Computed values

r2SCAN+rVV10 predicts that RbLuS2 (R-3m) has a compression modulus of 51 GPa. r2SCAN gives Ca4PdZn (P4/mmm, tetragonal) a compression modulus of 29 GPa. r2SCAN predicts that Sc2Sn3 (Fdd2, orthorhombic) has a compression modulus of 70 GPa. r2SCAN gives La2Zn3Si6 (Cmcm, orthorhombic) a compression modulus of 83 GPa.